Computed values

crystal & space group & system & theory & remark & result \\
\hline
HfSiO$_{4}$ (hafnium silicate) & I4$_{1}$/amd & (N$_\text{O}$–Ti$_\text{Hf}$) defect complex, charge-state-specific ground-state geometry & HSE & not checked against measurements & relaxation volume ΔV$_{rel}$ of the 0 charge state -4.6 Å^3 \\
cubic diamond (carbon) & - & (Be$_\text{C}$–Be$_\text{C}$) defect complex, charge-state-specific ground-state geometry & DD-r²SCAN & - & relaxation volume ΔV$_{rel}$ of the 0 charge state 5.9 Å^3; dE_f/dε for biaxial strain in the (001) plane, tension positive, q = 0 -311 meV/%; lowest slope of formation energy vs. tensile strain among defect orientations, uniaxial stress along [110], charge 0 -234 meV/%; rate of change of the formation energy with uniaxial-stress tensile strain along [110], q = 0, highest value over orientations -74 meV/% \\
rhombohedral perovskite lanthanum aluminate & - & (Mg$_\text{Al}$–Sr$_\text{La}$) defect complex, charge-state-specific ground-state geometry & r²SCAN & rough, as the host's stress is far from linear; the pair may not be bound; not checked against measurements & charge-state -2 relaxation volume, Fermi level pinned to the valence band edge 7.9 Å^3; relaxation volume for q = -2, E$_{F}$ at the CBM 9.8 Å^3; sensitivity of the defect formation energy to biaxial tensile strain in the (001) plane, charge state -2, electron chemical potential at the VBM -140 meV/%; strain derivative of the defect formation energy for uniaxial stress along [100] (tensile strain positive), charge state -2, E$_{F}$ at the VBM, minimum over defect orientations -40 meV/%; upper limit over orientations of the formation energy vs. tensile strain slope, uniaxial stress along [100], charge -2, Fermi energy at the valence band edge -24 meV/% \\
β-gallium oxide & C2/m & vanadium substituting for Ga, charge-state-specific ground-state geometry & HSE & not checked against measurements & charge-state +2 relaxation volume, Fermi level pinned to the valence band edge 2.2 Å^3; relaxation volume for q = +2, E$_{F}$ at the CBM 17.0 Å^3; sensitivity of the defect formation energy to biaxial tensile strain in the (001) plane, charge state +2, electron chemical potential at the VBM -47 meV/%; strain sensitivity of the charged-state formation energy at the VBM, q = +2, uniaxial tensile stress along [100], signed per unit tensile strain -20 meV/% \\
TiB$_{2}$ (titanium diboride) & P6/mmm & N interstitial migration, (001) in-plane diffusion, highest-lying saddle configuration, nitrogen neighboured by 1 B & r²SCAN & rough, from a coarse k-mesh & V$_{rel}$ 10.2 Å^3 \\
Si2N2O & Cmc21 & interstitial Ag, in the lowest form on its migration path & GGA-PBEsol & not checked against measurements & relaxation volume ΔV$_{rel}$ of the 0 charge state 9.5 Å^3 \\
cubic gallium arsenide & - & (Ga$_\text{As}$–S$_\text{As}$) defect complex, charge-state-specific ground-state geometry & r²SCAN & - & relaxation volume ΔV$_{rel}$ of the 0 charge state 1.3 Å^3; biaxial strain coefficient of the defect formation energy ((001) plane, tensile positive), lowest value over all orientations, charge state 0 -21 meV/%; upper bound over defect orientations of the formation energy change per unit tensile biaxial strain in the (001) plane, defect charge 0 5 meV/%; lowest slope of formation energy vs. tensile strain among defect orientations, uniaxial stress along [110], charge 0 -28 meV/%; rate of change of the formation energy with uniaxial-stress tensile strain along [110], q = 0, highest value over orientations 22 meV/% \\
alpha-gallium nitride & - & (F$_\text{N}$–Sc$_\text{Ga}$) defect complex, charge-state-specific ground-state geometry & HSE & not checked against measurements & relaxation volume ΔV$_{rel}$ of the 0 charge state 9.7 Å^3; dE_f/dε for biaxial strain in the (001) plane, tension positive, q = 0 -131 meV/%; lowest slope of formation energy vs. tensile strain among defect orientations, uniaxial stress along [100], charge 0 -55 meV/%; rate of change of the formation energy with uniaxial-stress tensile strain along [100], q = 0, highest value over orientations -39 meV/% \\